Calculated properties

| compound | space group | case | theory | result |
|---|---|---|---|---|
| CaLu2Ru | P4/mmm | on the lattice of CaY2Ru | DFT (PBEsol) | resistivity times mean free path, ρλ (along c) 15.79 10⁻¹⁶ Ω m² |
| Zn5Ag | P4/mmm | on the lattice of Au5Ag | DFT (r2SCAN) | resistivity times mean free path, ρλ (along c) 8.668 10⁻¹⁶ Ω m² |
| BaLuPd2Ga2 | P-3m1 | - | DFT (PBEsol) | resistivity times mean free path, ρλ (along c) 24.16 10⁻¹⁶ Ω m²; Poisson's ratio (Hill average) 0.369; longitudinal speed of sound in a polycrystal 3.327 km/s; transverse speed of sound in a polycrystal 1.515 km/s; elastic Debye temperature 181.0 K |
| Zr3NbAg2 | P4/mmm | - | DFT (PBEsol) | resistivity times mean free path, ρλ (along c) 16.57 10⁻¹⁶ Ω m² |